Computed values

crystal	case	method	remark	H-H separation at the saddle point (bond formed in the reaction) [angstrom]	P–Si separation at the saddle point for the bond that forms [angstrom]	Si–H separation at the saddle point for the bond that breaks [angstrom]	P–H separation at the saddle point for the bond that breaks [angstrom]	lower bound on the saddle-point imaginary frequency [1/cm]
H-terminated Si0.5Ge0.5(100)-(2×1) (one H per dimer atom)	reaction Si-H* + PH2(tBu) → Si-PH(tBu)* + H2 (PH2(tBu) = (tert-butyl)phosphine), lateral cell area: 1.22 nm²	r2SCAN+rVV10	one random arrangement of the alloy	1.28	2.30	1.86	1.52	1236